crystal  space group  theory  remark  result  lab value
Y2O3  R-3c  r2SCAN  -  polycrystalline shear modulus in the Voigt-Reuss-Hill approximation 66.81 GPa; Hill Young's modulus EH 174.2 GPa; single-crystal elastic constant C11 271.5 GPa; single-crystal elastic constant C12 135.0 GPa; single-crystal elastic constant C13 94.86 GPa; single-crystal elastic constant C33 182.8 GPa  Y2O3 (Ia-3): shear modulus = 65.9 GPa (ceramic, dynamic elastic sphere resonance), Young's modulus = 174 GPa (ceramic)
Cu2Ag2In3Sn  Pmm2, #25  PET-OMat-S (machine-learned potential)  -  polycrystalline shear modulus in the Voigt-Reuss-Hill approximation 16.57 GPa; Hill Young's modulus EH 45.43 GPa; maximum zone-centre vibrational frequency of the computational cell 159.2 cm-1; mixing enthalpy with respect to Pmm2 Cu4In3Sn and Pmm2 Ag4In3Sn 36.88 meV atom⁻¹; isotropic Poisson ratio (VRH) 0.371; speed of sound (longitudinal, polycrystalline) 3.125 km s⁻¹  -
ZnTa3Ga  Cmmm, #65  PET-OMat-S (machine-learned potential)  -  polycrystalline shear modulus in the Voigt-Reuss-Hill approximation 96.26 GPa; Hill Young's modulus EH 244.2 GPa; maximum zone-centre vibrational frequency of the computational cell 297.2 cm-1; isotropic Poisson ratio (VRH) 0.269; speed of sound (longitudinal, polycrystalline) 4.750 km s⁻¹; transverse sound velocity vt of the polycrystalline aggregate 2.672 km s⁻¹  -
L10 PdPt  P4/mmm, #123  PBE  -  polycrystalline shear modulus in the Voigt-Reuss-Hill approximation 58.03 GPa; Hill Young's modulus EH 159.4 GPa; isotropic Poisson ratio (VRH) 0.374; speed of sound (longitudinal, polycrystalline) 4.206 km s⁻¹; transverse sound velocity vt of the polycrystalline aggregate 1.889 km s⁻¹; θD from the mean sound velocity 255.0 K  -
W14TaMo  I-42m  EAM (force field)  -  polycrystalline shear modulus in the Voigt-Reuss-Hill approximation 130.2 GPa; Hill Young's modulus EH 335.5 GPa; maximum zone-centre vibrational frequency of the computational cell 305.9 cm-1; mixing enthalpy with respect to P-4m2 W7Mo and P-4m2 W7Ta -0.214 meV atom⁻¹  -
Li6Cl4IBr  Cmmm, #65  r2SCAN+D3(BJ)  -  polycrystalline shear modulus in the Voigt-Reuss-Hill approximation 21.39 GPa; Hill Young's modulus EH 52.42 GPa; isotropic Poisson ratio (VRH) 0.226; speed of sound (longitudinal, polycrystalline) 4.598 km s⁻¹; transverse sound velocity vt of the polycrystalline aggregate 2.737 km s⁻¹; θD from the mean sound velocity 338.6 K  -
SnCSi6  Pm, #6  PBEsol  -  polycrystalline shear modulus in the Voigt-Reuss-Hill approximation 61.73 GPa; Hill Young's modulus EH 153.3 GPa; maximum zone-centre vibrational frequency of the computational cell 739.9 cm-1; isotropic Poisson ratio (VRH) 0.242; empirical Vickers hardness estimate 9.322 GPa; speed of sound (longitudinal, polycrystalline) 7.406 km s⁻¹  -
LaCu4Ni  Cmmm, #65  PET-OMat-S (machine-learned potential)  -  polycrystalline shear modulus in the Voigt-Reuss-Hill approximation 37.15 GPa; Hill Young's modulus EH 99.61 GPa; maximum zone-centre vibrational frequency of the computational cell 255.6 cm-1; mixing enthalpy with respect to P6/mmm LaNi5 and P6/mmm LaCu5 -12.76 meV atom⁻¹; isotropic Poisson ratio (VRH) 0.341; speed of sound (longitudinal, polycrystalline) 4.358 km s⁻¹  -
AlAg3  Pm-3m, #221  MACE-MPA-0 (machine-learned potential)  -  polycrystalline shear modulus in the Voigt-Reuss-Hill approximation 25.80 GPa; Hill Young's modulus EH 70.06 GPa; enthalpy of mixing ΔH_mix with respect to pure Fm-3m aluminum and Fm-3m silver -47.97 meV atom⁻¹; isotropic Poisson ratio (VRH) 0.358; speed of sound (longitudinal, polycrystalline) 3.708 km s⁻¹; transverse sound velocity vt of the polycrystalline aggregate 1.746 km s⁻¹  -
Al5InP4As2  Cm, #8  PET-MAD-S 1.6+D3(BJ) (machine-learned potential)  -  polycrystalline shear modulus in the Voigt-Reuss-Hill approximation 41.72 GPa; Hill Young's modulus EH 105.8 GPa; maximum zone-centre vibrational frequency of the computational cell 449.1 cm-1; mixing enthalpy with respect to Cm In3P2As and Cm Al3P2As 13.86 meV atom⁻¹; isotropic Poisson ratio (VRH) 0.268; empirical Vickers hardness estimate 6.300 GPa  -
InGaAsBi  R3m, #160  PBEsol  doubtful  polycrystalline shear modulus in the Voigt-Reuss-Hill approximation 21.02 GPa; Hill Young's modulus EH 54.97 GPa; single-crystal elastic constant C11 77.61 GPa; single-crystal elastic constant C12 35.86 GPa; single-crystal elastic constant C13 27.62 GPa; single-crystal elastic constant C33 91.21 GPa  -
Mg4AgAu3  Im-3m, #229  PET-MAD-S 1.6 (machine-learned potential)  -  polycrystalline shear modulus in the Voigt-Reuss-Hill approximation 28.52 GPa; Hill Young's modulus EH 76.21 GPa; maximum zone-centre vibrational frequency of the computational cell 261.5 cm-1; mixing enthalpy with respect to Pm-3m MgAu and Pm-3m MgAg -12.29 meV atom⁻¹; isotropic Poisson ratio (VRH) 0.336  -
Co6Pd  C2/m, #12  MACE-MPA-0 (machine-learned potential)  -  polycrystalline shear modulus in the Voigt-Reuss-Hill approximation 94.83 GPa; Hill Young's modulus EH 244.0 GPa; isotropic Poisson ratio (VRH) 0.286; speed of sound (longitudinal, polycrystalline) 5.821 km s⁻¹; transverse sound velocity vt of the polycrystalline aggregate 3.184 km s⁻¹; θD from the mean sound velocity 466.1 K  -
Nb3MoCo8  P-4m2, #115  MACE-MPA-0 (machine-learned potential)  -  polycrystalline shear modulus in the Voigt-Reuss-Hill approximation 73.64 GPa; Hill Young's modulus EH 199.3 GPa; maximum zone-centre vibrational frequency of the computational cell 310.8 cm-1; mixing enthalpy with respect to Fd-3m NbCo2 and Fd-3m MoCo2 -4.043 meV atom⁻¹  -
Fe2SnGe  P-6m2, #187  PET-OMat-S (machine-learned potential)  -  polycrystalline shear modulus in the Voigt-Reuss-Hill approximation 62.48 GPa; Hill Young's modulus EH 154.6 GPa; single-crystal elastic constant C11 193.9 GPa; single-crystal elastic constant C12 77.25 GPa; single-crystal elastic constant C13 34.99 GPa; single-crystal elastic constant C33 203.2 GPa  -
Cd2YBiO4Br2  Pm, #6  MACE-MPA-0 (machine-learned potential)  -  polycrystalline shear modulus in the Voigt-Reuss-Hill approximation 14.89 GPa; Hill Young's modulus EH 39.66 GPa; maximum zone-centre vibrational frequency of the computational cell 526.6 cm-1; isotropic Poisson ratio (VRH) 0.332; speed of sound (longitudinal, polycrystalline) 3.281 km s⁻¹; transverse sound velocity vt of the polycrystalline aggregate 1.645 km s⁻¹  -
CoNiAl2  P2/m, #10  PET-OMat-S (machine-learned potential)  -  polycrystalline shear modulus in the Voigt-Reuss-Hill approximation 58.05 GPa; Hill Young's modulus EH 152.8 GPa  -
Y2TaNbO8  C2, #5  MACE-MPA-0 (machine-learned potential)  -  polycrystalline shear modulus in the Voigt-Reuss-Hill approximation 62.61 GPa; Hill Young's modulus EH 163.7 GPa; isotropic Poisson ratio (VRH) 0.307  -
Sr2ZrSnO6  Fm-3m, #225  MACE-MPA-0 (machine-learned potential)  -  polycrystalline shear modulus in the Voigt-Reuss-Hill approximation 85.66 GPa; Hill Young's modulus EH 215.4 GPa; single-crystal elastic constant C11 292.1 GPa; single-crystal elastic constant C12 76.02 GPa; single-crystal elastic constant C44 73.32 GPa; isotropic Poisson ratio (VRH) 0.258  -
Na2Zn3Te4  P-43m, #215  SevenNet-0 (machine-learned potential)  -  polycrystalline shear modulus in the Voigt-Reuss-Hill approximation 10.03 GPa; Hill Young's modulus EH 27.65 GPa; single-crystal elastic constant C11 50.06 GPa; single-crystal elastic constant C12 31.73 GPa; single-crystal elastic constant C44 10.65 GPa  -
Al2In2GaAs2Sb3  Pm, #6  PET-MAD-S 1.6 (machine-learned potential)  -  polycrystalline shear modulus in the Voigt-Reuss-Hill approximation 27.23 GPa; Hill Young's modulus EH 69.64 GPa; maximum zone-centre vibrational frequency of the computational cell 350.4 cm-1; mixing enthalpy with respect to Cm In4GaAs2Sb3 and Cm Al4GaAs2Sb3 7.068 meV atom⁻¹; isotropic Poisson ratio (VRH) 0.279; empirical Vickers hardness estimate 4.111 GPa  -
L12 AgPt3  Pm-3m, #221  EAM (force field)  -  polycrystalline shear modulus in the Voigt-Reuss-Hill approximation 64.89 GPa; Hill Young's modulus EH 179.6 GPa; enthalpy of mixing ΔH_mix with respect to pure Fm-3m silver and Fm-3m platinum 137.7 meV atom⁻¹; isotropic Poisson ratio (VRH) 0.384; speed of sound (longitudinal, polycrystalline) 4.245 km s⁻¹; transverse sound velocity vt of the polycrystalline aggregate 1.843 km s⁻¹  -
In5GaAs6  Pm, #6  MACE-MPA-0+D3(BJ) (machine-learned potential)  -  polycrystalline shear modulus in the Voigt-Reuss-Hill approximation 21.30 GPa; Hill Young's modulus EH 56.93 GPa; maximum zone-centre vibrational frequency of the computational cell 238.8 cm-1  -
Mo3S5Se  Cm  PET-OMAD-S+D3(BJ) (machine-learned potential)  -  polycrystalline shear modulus in the Voigt-Reuss-Hill approximation 51.53 GPa; Hill Young's modulus EH 126.8 GPa; isotropic Poisson ratio (VRH) 0.230  -
CoPtGeSi  Pm, #6  PET-OMat-S (machine-learned potential)  -  polycrystalline shear modulus in the Voigt-Reuss-Hill approximation 70.36 GPa; Hill Young's modulus EH 184.6 GPa; isotropic Poisson ratio (VRH) 0.312  -
HfZr2N3  P-3m1  PET-OMAD-S (machine-learned potential)  -  polycrystalline shear modulus in the Voigt-Reuss-Hill approximation 141.2 GPa; Hill Young's modulus EH 356.6 GPa; single-crystal elastic constant C11 427.1 GPa; single-crystal elastic constant C12 140.4 GPa; single-crystal elastic constant C13 185.2 GPa; single-crystal elastic constant C33 380.4 GPa  -
Pb2Mg4I11Br  Pm, #6  PET-OMat-S+D3(BJ) (machine-learned potential)  -  polycrystalline shear modulus in the Voigt-Reuss-Hill approximation 8.50 GPa; Hill Young's modulus EH 21.59 GPa; maximum zone-centre vibrational frequency of the computational cell 277.1 cm-1; mixing enthalpy with respect to R3m PbMg2I6 and R3m PbMg2Br6 1.519 meV atom⁻¹; isotropic Poisson ratio (VRH) 0.271  -
CsKRb2I2Br2  I-4m2  PET-OMat-S+D3(BJ) (machine-learned potential)  -  polycrystalline shear modulus in the Voigt-Reuss-Hill approximation 5.51 GPa; Hill Young's modulus EH 14.35 GPa; maximum zone-centre vibrational frequency of the computational cell 124.3 cm-1; mixing enthalpy with respect to I4/mmm CsRb3I2Br2 and I4/mmm CsK3I2Br2 3.258 meV atom⁻¹; isotropic Poisson ratio (VRH) 0.304; speed of sound (longitudinal, polycrystalline) 2.405 km s⁻¹  -
BaSrTiPbO6  Pmm2, #25  SevenNet-0 (machine-learned potential)  -  polycrystalline shear modulus in the Voigt-Reuss-Hill approximation 51.38 GPa; Hill Young's modulus EH 129.5 GPa; maximum zone-centre vibrational frequency of the computational cell 688.2 cm-1; isotropic Poisson ratio (VRH) 0.261; speed of sound (longitudinal, polycrystalline) 4.950 km s⁻¹; transverse sound velocity vt of the polycrystalline aggregate 2.817 km s⁻¹  -
CdHgZn2Se3S  Pm  Stillinger-Weber (force field)  -  polycrystalline shear modulus in the Voigt-Reuss-Hill approximation 28.16 GPa; Hill Young's modulus EH 73.92 GPa; maximum zone-centre vibrational frequency of the computational cell 411.0 cm-1; mixing enthalpy with respect to Pm CdHgZn2S4 and Pm CdHgZn2Se4 9.112 meV atom⁻¹  -
Cd4HgSTe4  Imm2, #44  Stillinger-Weber (force field)  -  polycrystalline shear modulus in the Voigt-Reuss-Hill approximation 20.40 GPa; Hill Young's modulus EH 53.41 GPa; maximum zone-centre vibrational frequency of the computational cell 329.6 cm-1; mixing enthalpy with respect to Imm2 Hg5STe4 and Imm2 Cd5STe4 4.829 meV atom⁻¹; isotropic Poisson ratio (VRH) 0.309; speed of sound (longitudinal, polycrystalline) 3.448 km s⁻¹  -
WMo3N4  P-6m2, #187  MACE-MPA-0 (machine-learned potential)  -  polycrystalline shear modulus in the Voigt-Reuss-Hill approximation 210.5 GPa; Hill Young's modulus EH 542.7 GPa; single-crystal elastic constant C11 693.8 GPa; single-crystal elastic constant C12 308.3 GPa; single-crystal elastic constant C13 249.2 GPa; single-crystal elastic constant C33 870.8 GPa  -